Computed values

r2SCAN+rVV10 gives the (0 0 1) face of tetragonal SnPd15La16Sb32 (No. 121) an E_surf of 1.04 J m⁻².
r2SCAN, with faces that a learned potential relaxed and DFT didn't gives tetragonal strontium peroxide (SrO2) (No. 139) a formation energy of a 5 nm nanoparticle from MLIP-relaxed slabs (no DFT relaxation) of -2.016 eV per atom.
a hydrogen-like model (on r2SCAN's band mass) gives a substitutional Se impurity at the P site (SeP) in tetragonal SnIn2ZnP4 (No. 121) (remark: a hydrogen-like estimate) a depth of the defect donor level from the conduction band edge (HSE06 hybrid functional) of 0.01 eV and a deepest defect level from the nearest band edge (HSE06) of 0.01 eV.
DFT-HSE06 gives monoclinic Lu2Te4O11 (No. 15) a calculated lowest direct bandgap of 4.78 eV, a density of 7.06 g/cm^3 and a formation energy with respect to competing phases of 4 meV per atom.